First-principles data

formula, space group, functional, energy offset between the first and second valence bands [eV]
Ba2TeSe, R-3m, r2SCAN+rVV10, 0.00